First-principles data

* Cs2SnI3Br [I4mm]: DFT (LDA) (remark: without LO-TO splitting) top zone-centre optical mode 128 cm⁻¹